Computed values

We ran TASK on LaO10Pd4Y3 in Pm (biaxial ε∥ = +1.2%, (001) plane) and found that its calculated band gap is 1.55 eV.
We ran GGA-PBEsol on Li2PTl in Fm-3m and found that its longitudinal speed of sound in a polycrystal is 3.435 km/s, its transverse speed of sound in a polycrystal is 1.793 km/s and its elastic Debye temperature is 231.4 K.